First-principles data

1. Ga4VO8 (C2/m): HSE sizes of the largest moments within atomic spheres (V) 0.81 μB
2. monoclinic KUCl6 (potassium uranium chloride) (C2): HSE sizes of the largest moments within atomic spheres (U) 1.06 μB